According to mBJ, SnSi13 [R3] has a calculated largest eigenvalue gap in the neighborhood of the Fermi level of 1.232 eV and a calculated E_gap (HOMO-LUMO) of 1.232 eV.
According to DFT (r2SCAN), the neutral point defect V_Mo in rhombohedral MoWTaN3 [#146] (supercell of 24 atoms) has a density of states N(E) averaged over approximately E_F ± 0.4 eV of 0.251 states/eV per atom.
According to GFN1-xTB (tight binding), Pb4Te3Se [Pm-3m] has a cell volume per atom of 29.2 Å³ per atom.
According to DFT (LDA), the (10-10) surface of trigonal In6PN5 [#157] (16.4-Å-thick slab) has an electron affinity χ of 5.10 eV.